Within vdW-DF-C09, a Li dopant on an Ag site (site 2 of 4) in Ag₅Al₃ [No. 107] (20% Li) is found to have an electronic density of states near the Fermi level (within about 0.4 eV) of 0.257 states/eV per atom.